Calculated properties

| compound | system | functional | remark | log10 of the zero-point-corrected forward rate per second (at 125 °C) | log10 of the zero-point-corrected forward rate per second (at 400 °C) | log10 of the zero-point-corrected reverse rate per second (at 125 °C) | log10 of the zero-point-corrected reverse rate per second (at 400 °C) |
|---|---|---|---|---|---|---|---|
| near-interface Si dangling bond with two C and one N back-bonds at nitrided SiO2 on 4H-SiC(11-20) | 0.6 Å into the 4H-SiC from interface 1, total charge 0, reaction: Si-H + HCl → Si-Cl + H2 | r2SCAN+rVV10 + transition-state theory with a kT/h prefactor | one path at one site in one model; not checked against measurements | 6.4 | 9.3 | -7.3 | 1.2 |